DFT results

compound & space group & system & method & remark & result \\
\hline
theta-Al2O3 & C2/m & Y on Al's site next to a vacancy of Al, in the lowest form on its migration path & PBEsol & a rival form or path lies close; not checked against measurements & min eig(Pij), elastic dipole tensor, q = -3, EF − E_VBM = 0 (positive for expansion) -7.5 eV; middle eigenvalue of the elastic dipole tensor, charge state -3, EF at the valence band maximum (positive for lattice expansion) 17.5 eV; maximum eigenvalue of the elastic dipole tensor Pij for q = -3 and EF = E_VBM (positive = expansive) 28.0 eV \\
α-quartz GeO2 & P3121 & S on O's site, charge +1, spin 1/2, about C1 symmetry, nucleus: S with 2 Ge at 2.26 to 2.28 Å, part of the defect and with the most spin & PBEsol on HSE06 geometries & a lower, rearranged state exists & e²Qq/h of ³³S -19.0 MHz; Voronoi spin population of the atom 0.698 electrons \\